Simulation summary

| Crystal | Space group | Method | Result |
|---|---|---|---|
| LiRaCl3 | R-3c | r2SCAN | static dielectric constant κ 13.9 |
| RhI2Br | C2/m | r2SCAN+D4 | total magnetic moment per atom 0.00 μB per atom |
| phase III nitrate of potash | - | HSE06 | calculated lowest direct bandgap 5.12 eV |
| CuTeSeCl | P2_1/c | r2SCAN+rVV10 | D_calc 5.08 g/cc; E_compound − E_competing phases -23 meV/atom; cohesive energy per atom 3.06 eV atom⁻¹ |